Simulation summary

1. Nb2Mo2VCr3C4 [I4mm]: TPSS (remark: doubtful: it includes the strain energy of another functional's geometry) energy of mixing from NbMoCr2C2 and NbMoV2C2 in the P4mm structure -13.97 meV/atom